DFT results

With LAK on r2SCAN geometries, we obtain for a Ga atom (bonded to 4 O; 3.31 Å from the defect) at interstitial H (charge -1; as a hydroxyl; nearest metals In at 2.6 Å, In at 2.7 Å, In at 2.8 Å, In at 2.8 Å and Zn at 3.1 Å) in amorphous oxide with a metal composition of In:Ga:Zn = 4:2:3 (remark: such values missed their lab check; a learned potential made the glass; it may ionize in a larger cell; metals trap two of the electrons, and in HSE06 such forms are almost never as stable as charge +1; includes a lasting rearrangement of the glass) a quadrupole interaction constant C_Q of the ⁷¹Ga nucleus of -24.1 MHz.
With HSE06, we obtain for interstitial-type F defect in an electrode/dielectric/electrode stack of Pt(111) and amorphous HfO2 (1.9 Å from the electrode's outer plane at interface 1, 9.9×10¹³ per cm²) (remark: one site in one model; only metastable here; run without spin; not checked against measurements) a formation energy at the Fermi energy of the electrode, using the F2 molecule as the chemical potential reference of -2.27 eV.
Calculations on an O atom (bonded to 2 Hf at 1.99 to 2.54 Å and 1 Zr at 2.04 Å; 2.7 Å from the defect's centre; 3.1 Å into the orthorhombic Hf0.5Zr0.5O2 from the interface) at an O vacancy (charge -2; 5.7 Å into the orthorhombic Hf0.5Zr0.5O2 from the interface) in a stack of o-Hf0.5Zr0.5O2(100)/a-SiO2 heterostructure with PBEsol ΔSCF on HSE06 geometries (remark: atoms' shifts narrowly missed their lab check; one small model of the interface; the alloy is an ordered stand-in) yield an O 1s core-level shift relative to the same atom in the defect-free structure of -0.25 eV, an O 1s ΔBE, initial-state part (with defect minus without, same atom) of -0.10 eV and a final-state relaxation contribution to the O 1s BE shift vs. the same atom with no defect of -0.15 eV.
Calculations on gaseous Ti(OtBu)⁻ (triplet, anion of: (tert-butoxo)titanium) with r2SCAN-D4//ωB97X-D3(BJ) (remark: the singlet is spin-contaminated, so the true gap is probably about twice this) yield an electronic energy of the singlet state with respect to the triplet state of 0.37 eV.